DFT results

When Zn 6-atom cluster supported on TiN(111) with a complete NH layer occupying the next layer of N sites (prior to any reaction with the substrate) is calculated with PBEsol (remark: the same calculation in r2SCAN+rVV10 missed its lab check; an idealized termination), the relative energy of the upright or heaped isomer with respect to the flat-lying isomer is -0.70 eV.
We ran HSE06+D3(BJ)//r2SCAN+rVV10 on an adsorbed rhenium cluster of 6 atoms on clean monoclinic HfO<sub>2</sub>(-111) (prior to any reaction with the substrate) (remark: the same calculation in r2SCAN+rVV10 missed its lab check; the flat form isn't level) and found that its relative energy of the upright or heaped isomer with respect to the flat-lying isomer is -1.47 eV.